Computed values

* interstitial O in amorphous In-Zn oxide (In:Zn = 1:1), at a site where it rests at charge 0 as a peroxide ion, with O bonded to In at 2.19 Å, In at 2.23 Å, In at 2.30 Å, and O bonded to Zn at 1.99 Å, In at 2.27 Å, Fermi level at the conduction band minimum, against ½O2: HISS (remark: a learned potential made the glass; not checked against measurements, and a related check on crystals missed; one site in one model) E_form, charge state 0 0.86 eV